First-principles data

| Compound | Case | Functional | Remark | Substitution energy relative to the bare film per 3 O replaced with 2 N, with NH3 as reactant and H2O as product (negative if favourable) [eV] |
|---|---|---|---|---|
| a free-standing (101) film of 8 cation layers cut from polar orthorhombic (Pca21) Hf0.5Zr0.5O2 | polar axis c, Hf and Zr in alternate planes, with 1 × (3 O replaced by 2 N) on each face per 37 Å² cell, faces named by its polarization as cut | LDA on r2SCAN+rVV10 geometries | not checked against measurements; the film left that phase as it relaxed, and what it became depends on the search; the bare film is only metastable | 4.227 |